Formula, Symmetry, System, Theory, Remark, Result
1T-NbS2, -, "Zn replacing Nb, x_Zn = 25%", optB88-vdW, -, DOS within ~0.4 eV of EF 0.351 states/eV per atom
Ni3GeS4, I-42m, "Cr substituting for Ni (site 1 of 2), 1 in 12", DFT (r2SCAN), doubtful: it includes the strain energy of another functional's geometry, substitution energy -0.2 eV
SrPdMnGe2, I-4m2, -, DFT-PBEsol, -, ΔHf -0.5 eV/atom
CsMg2Zn2As3, #47, "neutral native As interstitial, supercell of 32 atoms", mBEEF, doubtful, net spin magnetisation per cell 0.333 Bohr magnetons; largest local magnetic moment (spin contribution) 0.062 Bohr magnetons
Sc5Si2Sb, Fmmm, -, DFT-PBEsol, -, DOS within ~0.4 eV of EF 1.216 states/eV per atom
WMo4S4Se6, -, "Br replacing Se (site 1 of 6) in a sheet, substituted fraction x = 1/12", DFT (r2SCAN), doubtful, net spin magnetisation per cell 1 Bohr magnetons; largest local magnetic moment (spin contribution) 0.610 Bohr magnetons
Al6PAs4Sb, #6, "Ge replacing Sb, substituted fraction x = 1/4", hybrid DFT (HSE06), doubtful: it includes the strain energy of another functional's geometry, substitution energy 1.0 eV
(100)-oriented FeRh2Ge surface, #139, film thickness 5.9 Å, DFT-PBEsol, -, surface energy γ 2.1 J m-2
Mo3ZrS6Te2, #44, -, DFT (r2SCAN), -, DOS within ~0.4 eV of EF 0.409 states/eV per atom
Hf2NbS3Te3, #156, "Sb replacing Te (site 2 of 3), substituted fraction x = 1/12", r²SCAN+D3(BJ), doubtful, substitution energy 1.3 eV
Sc2Cu2Sn, P4/mbm, "(101) surface, 4.7 Å film", DFT-PBEsol, -, E_vac − EF 3.3 eV
cubic perovskite BaMoO3, -, "Cs replacing Ba, substituted fraction x = 1/8", r²SCAN+SOC, -, DOS within ~0.4 eV of EF 0.374 states/eV per atom
In3GaAl2As6, #8, "Sn replacing In (site 2 of 3), substituted fraction x = 1/9", DFT (r2SCAN), -, substitution energy 1.4 eV
(101)-oriented Pd5Ag surface, #123, film thickness 10.7 Å, MS1, -, E_vac − EF 4.6 eV
(110)-oriented Zr2NbAu surface, #123, film thickness 9.7 Å, DFT-PBEsol, -, DOS within ~0.2 eV of EF 1.202 states/eV per atom
Nb4Rh, #166, "neutral vacancy on the Nb sublattice (next to 5 Nb and 3 Rh), in the niobium-rich limit, using a cell of 35 atoms", N12, doubtful: it includes the strain energy of another functional's geometry, E_form 2.7 eV
RuPt, P4/nmm, "(110) surface, 7.6 Å film", DFT (r2SCAN), -, E_vac − EF 5.3 eV
(100)-oriented CoPSe surface, #14, film thickness 16.6 Å, r²SCAN+rVV10, -, conduction band minimum below the vacuum level 4.7 eV
(100)-oriented ZrTiCu surface, #129, film thickness 4.6 Å, HISS, doubtful: it includes the strain energy of another functional's geometry, surface energy γ 2.2 J m-2
InAsO4, #141, -, WC, -, effective mass of electrons 0.22 m_0
NbPdGe, #62, -, PET-OMat-S (machine-learned potential), -, ΔHf -0.5 eV/atom
Sr5Cu3, #69, "Pd replacing Cu (8-fold site), substituted fraction x = 1/12", PET-OMat-S (machine-learned potential), -, substitution energy -1.3 eV
KRhSe2, #166, "Ba replacing K, x_Ba = 14.3%", MGGAC, -, calculated widest DOS gap near the Fermi level EF 1.443 eV; calculated energy gap between occupied and unoccupied states 0.000 eV
CuGe2P3, Imm2, "neutral Cu vacancy, 30-atom cell", DFT (r2SCAN), -, average nearest-neighbor outward relaxation at the defect site -0.102 Å; largest host-atom relaxation distance 0.123 Å
W2RuIr, #12, -, PET-OMAD-S (machine-learned potential), -, shear modulus (VRH average) 149.3 GPa; Hill-averaged Young's modulus 387.2 GPa; highest Γ-point phonon frequency of the simulation cell 242.2 cm-1; mixing enthalpy with respect to Pmma WIr and Pmma WRu -13.15 meV/atom; Poisson's ratio (Hill) 0.297; vL (polycrystal) 5.246 km/s
V2Pd, #129, -, PET-OMat-S (machine-learned potential), -, incompressibility 173 GPa
(110)-oriented LaZnAl surface, #12, film thickness 11.8 Å, r²SCAN+SOC, -, DOS within ~0.2 eV of EF 0.588 states/eV per atom
IrPdGe2, #31, -, HISS+SOC, -, calculated E_gap 0.0 eV
(110)-oriented NbV5W4 surface, #123, film thickness 8.6 Å, r²SCAN+SOC, -, DOS within ~0.2 eV of EF 0.971 states/eV per atom
In3AlP3As, #8, "neutral antisite In on the Al sublattice (next to 3 As and 1 P), supercell of 32 atoms", DFT (LDA), -, calculated widest DOS gap near the Fermi level EF 0.552 eV; calculated energy gap between occupied and unoccupied states 0.552 eV
LiLuSeS, P1, -, hybrid DFT (HSE06), -, Debye temperature from elastic constants 271.9 K
KCuH2, I-42d, "neutral Cu vacancy, 32-atom cell, from the pure elements", DFT (r2SCAN), -, E_form 1.2 eV